At the r2SCAN+rVV10//rev-vdW-DF2 level, the elementary step SiH₄* → SiH₃* + H* on N(CH₃)₂-covered Mo(110) with 4.5 preadsorbed N(CH₃)₂ per nm² (1.12 nm² cell) (remark: the same calculation in rev-vdW-DF2 missed its lab check on clean surfaces' barriers; the layer rearranges into a higher form than its reference, and a lower one may exist; an adsorbed state may be short-lived; it may split as it lands) shows a forward barrier Ea,fwd, referenced to the adsorbed reactant of 0.15 eV.
According to RPBE//rev-vdW-DF2, the reaction CH2C(C)C(C)CH2O* → CH2C(C)C(C)CH2* + O* on Ru(0001) has a forward barrier Ea,fwd, referenced to the adsorbed reactant of 0.48 eV.
At the RPBE//rev-vdW-DF2 level, the reaction Rh(C2H4)2(Cp)* → Rh(cyclo[CCHCHCHCH])(C2H4)2* + H* on Rh(111) precovered with 12.7 H per nm² (1.57 nm² cell) (remark: the reactant is unbound in this method, so this means little) shows a forward barrier Ea,fwd, referenced to the adsorbed reactant of 0.34 eV.
At the optB88-vdW//rev-vdW-DF2 level, the elementary step *PF → *F + *P on Ir(111) (remark: the same calculation in rev-vdW-DF2 missed its lab check) shows a forward barrier Ea,fwd, referenced to the adsorbed reactant of 0.91 eV.
At the rev-vdW-DF2 level, the reaction SiN(C(CH3)(NCH3))(CH3)* → Me-amd* + Si* on Ni-terminated δ-Ni2Si(100) (axes b < a < c) (Me-amd: N,N'-dimethylacetamidinate) (remark: this method missed its lab check; the surface itself rearranges) shows a forward barrier Ea,fwd, referenced to the adsorbed reactant of 0.61 eV.
According to optB88-vdW//rev-vdW-DF2, the elementary step CH₂CH* + * → C₂H₂* + H* on Al₃Ti(110) with Al termination (remark: the same calculation in rev-vdW-DF2 missed its lab check) has a forward barrier Ea,fwd, referenced to the adsorbed reactant of 0.66 eV.